Computed values

rev-vdW-DF2 run on Si(100)-(2×1) with the dangling bond of each dimer atom saturated by H, band of the bend of CH bonded to two C and Ru (mixed with the C-C stretch of CH bonded to two C and Ru; the 3rd highest in wavenumber of 6 such; 2 modes per cell) at the reacting site after the step Si-H* + RuCp2 → Si-Ru(C5H5)* + CpH, 1.2 nm² cell (remark: the product may have lower forms) finished: harmonic wavenumber (intensity-weighted mean) = 1037 cm-1
HSE06 at r2SCAN's lattice run on alpha-quartz SiO2 (P3221), F on O's site next to interstitial H, charge 0, C1 symmetry, local vibrational mode: the 3rd highest of 4, mainly a stretch of Si-F, in a phonon gap (remark: its lab check passed, but had no case like this) finished: harmonic wavenumber = 940 cm-1